Within DFT-PBEsol, monoclinic CeBrCl$_{2}$ (space group #6) is found to have a density of states within about 0.2 eV of the Fermi level of 1.784 states/eV per atom, a spin polarisation near the Fermi level of 100 % and a largest spin moment on one atom of 0.981 μB. Within WC, rutile niobium dioxide (space group #136) is found to have a density of states within about 0.2 eV of the Fermi level of 0.502 states/eV per atom. Hf2CS2 (space group I4/mmm) was studied in r2SCAN+D3(BJ) (remark: doubtful), where its density of states within about 0.2 eV of the Fermi level equals 0.048 states/eV per atom. rhombohedral CaRu$_{2}$ZrO$_{6}$ (space group #155) (pressure: 10 GPa) was studied in DFT-r2SCAN, where its density of states within about 0.2 eV of the Fermi level equals 0.356 states/eV per atom, its spin polarisation near the Fermi level equals -98.19 % and its largest spin moment on one atom equals 0.776 μB. Within DFT-PBEsol, rhombohedral ordered Sn$_{0.5}$Ge$_{0.5}$ (space group #166) (remark: doubtful: the k-mesh, or the interpolation on it, may be too coarse) is found to have a density of states within about 0.2 eV of the Fermi level of 0.048 states/eV per atom. orthorhombic ZrTi$_{3}$Si$_{2}$Ge$_{2}$ (space group #25) was studied in DFT-PBE, where its density of states within about 0.2 eV of the Fermi level equals 0.499 states/eV per atom. Within DFT-PBE, NbRuO4 (space group Cmmm) (+0.5% biaxial strain in the (010) plane) is found to have a density of states within about 0.2 eV of the Fermi level of 0.669 states/eV per atom. Within LAK, IrAgCd4Al2 (space group R3m) is found to have a density of states within about 0.2 eV of the Fermi level of 0.342 states/eV per atom. Within revPBE+SOC, hexagonal CrNbS$_{4}$ (space group #187) (pressure: 2 GPa) (remark: doubtful) is found to have a density of states within about 0.2 eV of the Fermi level of 0.476 states/eV per atom. Within WC, trigonal InAlCO (space group #156) (remark: doubtful: the average over energy may be far from the value at the Fermi level itself, and can even change the other way) is found to have a density of states within about 0.2 eV of the Fermi level of 0.140 states/eV per atom. tetragonal AuBi$_{3}$ (space group #123) was studied in DFT-PBEsol, where its density of states within about 0.2 eV of the Fermi level equals 0.473 states/eV per atom. cubic LiGa$_{3}$ (space group #221) (in the LuGa$_{3}$ lattice) was studied in WC, where its density of states within about 0.2 eV of the Fermi level equals 0.409 states/eV per atom. Pb3SiC2 (space group P3m1) (at 0.5 GPa) was studied in DFT-r2SCAN, where its density of states within about 0.2 eV of the Fermi level equals 0.260 states/eV per atom. Within DFT-PBEsol, CaCuPbO4 (space group I4mm) is found to have a density of states within about 0.2 eV of the Fermi level of 0.289 states/eV per atom. tetragonal PbSnAs$_{2}$ (space group #122) was studied in DFT-PBE (remark: doubtful), where its density of states within about 0.2 eV of the Fermi level equals 0.152 states/eV per atom. Within DFT (LDA), monoclinic ordered NiGe$_{0.25}$Si$_{0.75}$ (space group #6) ([001] axis strained by +1.5%, remaining dimensions unchanged) is found to have a density of states within about 0.2 eV of the Fermi level of 0.281 states/eV per atom, an energy relative to the unstrained cell of 2.035 meV/atom and a uniaxial stress, positive in tension of 3.541 GPa. monoclinic TiSnSe$_{4}$ (space group #10) was studied in DFT (LDA), where its density of states within about 0.2 eV of the Fermi level equals 0.314 states/eV per atom. tetragonal W$_{2}$MoGe$_{3}$Si$_{3}$ (space group #107) (+2% biaxial strain in (001), no Poisson relaxation) was studied in WC (remark: doubtful: the average over energy may be far from the value at the Fermi level itself, and can even change the other way), where its density of states within about 0.2 eV of the Fermi level equals 0.166 states/eV per atom. In4GaSb5 (space group R3m) was studied in DFT-PBE (remark: doubtful), where its density of states within about 0.2 eV of the Fermi level equals 0.033 states/eV per atom. WVO4 (space group Cmmm) (-2% biaxial strain in the (001) plane) was studied in DFT-PBE, where its density of states within about 0.2 eV of the Fermi level equals 0.672 states/eV per atom, its energy relative to the unstrained cell equals 13.15 meV/atom and its mean in-plane stress, positive in tension equals -9.460 GPa. A15 Nb$_{3}$Au (-3% [111] uniaxial strain) was studied in DFT-PBEsol (remark: doubtful: the average over energy may be far from the value at the Fermi level itself, and can even change the other way), where its density of states within about 0.2 eV of the Fermi level equals 1.340 states/eV per atom. trigonal Au$_{2}$AgIn$_{2}$ (space group #156) ((0001)-plane biaxial strain: +1.5%) was studied in DFT (LDA) (remark: doubtful), where its density of states within about 0.2 eV of the Fermi level equals 0.346 states/eV per atom. Within DFT-PBEsol, orthorhombic HfV$_{3}$N$_{4}$ (space group #65) is found to have a density of states within about 0.2 eV of the Fermi level of 0.674 states/eV per atom, a spin polarisation near the Fermi level of 19.99 % and a largest spin moment on one atom of 0.483 μB. Within WC, an atomically thin sheet of ReSeTe is found to have a density of states within about 0.2 eV of the Fermi level of 0.768 states/eV per atom. orthorhombic Ti$_{2}$TaNi$_{2}$PdGe$_{3}$ (space group #38) ((001)-plane biaxial strain: -1.5%) was studied in DFT-PBEsol (remark: doubtful: the average over energy may be far from the value at the Fermi level itself, and can even change the other way), where its density of states within about 0.2 eV of the Fermi level equals 0.524 states/eV per atom. Within DFT-PBEsol, cubic MnPb (space group #198) (remark: doubtful) is found to have a density of states within about 0.2 eV of the Fermi level of 0.925 states/eV per atom. simple cubic Bi (space group Pm-3m) was studied in DFT-PBE, where its density of states within about 0.2 eV of the Fermi level equals 0.578 states/eV per atom. Within optB86b-vdW, orthorhombic HfZrTa$_{2}$Si$_{4}$ (space group #47) is found to have a density of states within about 0.2 eV of the Fermi level of 0.447 states/eV per atom. ZnPtSe2 (space group P-3m1) was studied in DFT-PBE, where its density of states within about 0.2 eV of the Fermi level equals 0.518 states/eV per atom and its mean Fermi velocity equals 5.087 10⁵ m/s. Within DFT-PBE, K2HgSnCl6 (space group P4/mmm) is found to have a density of states within about 0.2 eV of the Fermi level of 0.081 states/eV per atom. hexagonal CrWN$_{2}$ (space group #187) (-1.5% biaxial strain in (0001), no Poisson relaxation) was studied in r2SCAN+rVV10, where its density of states within about 0.2 eV of the Fermi level equals 0.645 states/eV per atom, its mean Fermi velocity equals 2.347 10⁵ m/s, its spin polarisation near the Fermi level equals 80.98 % and its largest spin moment on one atom equals 1.600 μB. SrPd2Ga2 (space group I4/mmm) was studied in DFT-r2SCAN, where its density of states within about 0.2 eV of the Fermi level equals 0.531 states/eV per atom.